DFT results

[LAK on r2SCAN geometries] InGaZnO4 quenched into the amorphous state at 270 K ps⁻¹, Ga atom (bonded to 4 O; 3.08 Å from the defect) at interstitial H (charge -1; as a hydroxyl; nearest metals Zn at 2.5 Å, Ga at 2.8 Å, In at 2.9 Å, Zn at 3.0 Å and Ga at 3.1 Å) (remark: such values missed their lab check; a learned potential made the glass; metals trap two of the electrons, and in HSE06 such forms are almost never as stable as charge +1; includes a lasting rearrangement of the glass): quadrupole interaction constant C_Q of the ⁷¹Ga nucleus = 16.6 MHz
[r2SCAN+rVV10] clean molybdenum (110) surface, reaction TiCl4 → TiCl2* + Cl* + Cl* (in which further bonds part too), A = 1.12 nm² per cell (remark: an unconfirmed saddle; the saddle may be that of another motion): Ti–Cl separation at the saddle point for the bond that breaks = 3.16 Å, lower bound on the imaginary frequency along the reaction coordinate at the transition state = 33 cm⁻¹